Calculated properties

BaO6Br2 in C2/c, neutral Br vacancy, 36-atom cell, from the pure elements by r2SCAN+rVV10 (remark: doubtful: it relaxed to a cell whose proportions differ from the given one's by over 8%) -> formation energy E_f 1.45 eV
monoclinic Hf₃Rh₂NiGa₂Al in Cm, neutral Hf vacancy defect (VHf) (site 2 of 2), 27-atom supercell, elemental reference states by PET-OMAD-S (machine-learned potential) -> formation energy E_f 3.33 eV
tetragonal ZrGa₂Al in I4̄m2 by MACE-MPA-0 (machine-learned potential) (remark: without LO-TO splitting) -> maximum zone-center phonon frequency (no LO-TO splitting) 266 cm^-1
monoclinic Zn₂PbSnTe₄ in P2/m by DFT-PBEsol -> N(E) within ~0.4 eV of EF 0.268 states/eV per atom, G_Hill 18.38 GPa, Young's modulus (Voigt–Reuss–Hill average) 49.44 GPa, νH 0.345, vL (polycrystal) 3.233 km/s, polycrystalline transverse sound velocity 1.574 km/s
NiAs-type PdTe, Ir on the Pd site (IrPd), 1 out of 16 by DFT-r2SCAN -> N(E) within ~0.4 eV of EF 0.503 states/eV per atom
tetragonal U₃Si, (101) surface, d_slab = 9.7 Å by DFT-HSE06 -> calculated bandgap 0.00 eV; vs expt.: bulk U3Si (I4/mcm): band gap = 0 eV (metallic, no gap)
Mn2CoZn, (110) film, about 8 Å thick by DFT-HSE06 (remark: doubtful) -> vacuum work function 4.07 eV
Ti8C5 in R-3m, Al substituting for Ti (3-fold site), 1 in 16 by BEEF-vdW (remark: doubtful: it includes the strain energy of another functional's geometry) -> energy of substitution 0.92 eV
rhombohedral TiMo₂Si₂C₅ in R3m, neutral Si vacancy defect (VSi) (site 1 of 2), 40-atom supercell by rev-vdW-DF2 -> N(E) within ~0.4 eV of EF 0.394 states/eV per atom
Mg2Zn3Se5 in I-4m2, (100) surface, 6.1 Å film by HISS -> calculated minimum vertical band gap 3.257 eV
orthorhombic NaAuO₂ in Cmcm, (100) surface, d_slab = 3.6 Å by DFT-HSE06 -> calculated minimum vertical band gap 3.968 eV
rhombohedral Co₃Cu₂ in R3̄m by MACE-MPA-0 (machine-learned potential) -> G_Hill 83.84 GPa, Young's modulus (Voigt–Reuss–Hill average) 217.2 GPa, elastic stiffness constant C11 328.7 GPa, elastic stiffness constant C12 138.7 GPa, elastic stiffness constant C13 86.38 GPa, elastic stiffness constant C33 315.8 GPa
orthorhombic InGaS₂Se in Cmc2₁, two-dimensional (2D) nanosheet, layer count 3 by rVV10 -> cleaving energy 0.37 J/m2
trigonal Sc₆PtBi₂ in P31m, neutral Pt interstitial (Ptᵢ), 27-atom supercell, elemental reference states by MS-PBEl (remark: doubtful: it includes the strain energy of another functional's geometry) -> formation energy E_f -0.48 eV
CuPbAsO4 in P-1, (001) surface, 15.0 Å film by WC -> VBM depth below vacuum 6.38 eV
cubic perovskite KTaO₃, Cs on the K site (CsK), 25% Cs substitution by DFT-HSE06 -> calculated widest band gap in the vicinity of the Fermi level 3.417 eV, calculated highest occupied to lowest unoccupied eigenvalue gap 3.417 eV; vs expt.: KTaO3 (Pm-3m): band gap = 3.5 eV (n-type)